Simulation summary

B3LYP-D4/C-PCM with 12 explicit outer waters run on aqueous [Sn(C6H5O7)(H2O)]⁻, seesaw, singlet, ligand bound by 1 alcohol O and 2 carboxyl O, protonated at carboxyl O; ligand, in any protonation state: citrate finished: mean bond length from Sn to the ligand's alcohol O = 2.141 Å, mean Sn–O_carboxyl distance = 2.317 Å, average Sn–OH₂ bond length = 2.462 Å, number of solute–H···OH₂ hydrogen bonds to the outer waters = 2, number of H-bonds accepted by the solute from the outer waters = 8